DFT results

- m-HfO₂, selenium dopant on an oxygen site (Se_O), O sublattice position coordinated by 3 Hf atoms, mean separation 2.08 Å, total spin magnetization 0 μB (charge state +6), 1 μB (charge state +5), metastable state of the +5 defect: HISS (remark: it has rearranged away from the named sites; one charge is never the lowest (negative U); an unsure charge correction; such values missed their lab check) E_rel (q = +6, from the q = +5 geometry) 2.35 eV, S (q = +6, from the q = +5 geometry) 45, effective phonon energy at charge +6, +6/+5 configuration coordinate 49 meV, E_rel (q = +5, from the q = +6 geometry) 1.55 eV, S (q = +5, from the q = +6 geometry) 57, effective phonon energy at charge +5, +6/+5 configuration coordinate 23 meV